Computed values

At the DFT-r2SCAN level, AlFe3Zr2 [#194] shows a formation enthalpy of -0.31 eV atom⁻¹. According to DFT-r2SCAN, the (010) facet of Pt3Ba2Ge5 [#72] has a γ_surf of 0.75 J m-2. According to DFT-HSE06, SnHgCu2SeS3 [#8] has a formation enthalpy of -0.40 eV atom⁻¹. According to phonons alone in r2SCAN, at 300 K, Er2GeSi2 [#71] has an electron mean free path λ at 300 K (r2SCAN) of 10.0 nm. According to DFT-r2SCAN, Cr2C [#58] has a crystallographic density D_x of 6.06 g cm⁻³, an energy relative to competing phases of 13 meV per atom, an atomisation energy per atom of 4.85 eV atom⁻¹ and a DOS(E_F) of 0.30 per eV per atom. At the DFT-r2SCAN level, Hf3MgN4 [#221] shows a current spin polarization P (majority minus minority) of 0.00 %, a min. plasma freq. over all directions of 6.71 eV, a plasma frequency maximized over polarization directions of 6.71 eV, a resistivity–MFP product of 12.8 10⁻¹⁶ Ω m², a resistivity × electron MFP, best axis of 12.8 10⁻¹⁶ Ω m² and a ρ_0λ along the worst transport axis of 12.8 10⁻¹⁶ Ω m². According to r2SCAN, harmonic, HgAg2SiSe4 [#121] has a lowest zone-centre optical mode frequency calculated with r2SCAN (negative if imaginary) of 16 cm^-1, a frequency of the top phonon branch at Γ at the r2SCAN level, ignoring LO-TO splitting of 404 cm^-1, a min. cell-doubling phonon freq. (r2SCAN, imaginary as negative) of 9 cm^-1, a softest unstable phonon frequency calculated with the r2SCAN functional (negative, or 0 if there is none) of 0 cm^-1, a maximum phonon wavenumber at the r2SCAN level of 419 cm^-1 and an average phonon frequency ⟨ω⟩ calculated with r2SCAN of 141 cm^-1. At the r2SCAN, for the best-conducting or the mean polarisation level, Ni7Ti6 [#166] shows an energy of the first plasmon for the polarisation of highest conductivity or averaged over polarisations of 10.47 eV.